With PET-OMat-S (machine-learned potential), we obtain for BaSrNiWO6 (space group F-43m) (-1.6% uniaxial strain along [001]) an average volume per atom of 13 Å3/atom.
With PBEsol, we obtain for Ta3Ti2V2C7 (space group R-3m) (+1.5% biaxial strain in the (11-20) plane) an average volume per atom of 10 Å3/atom.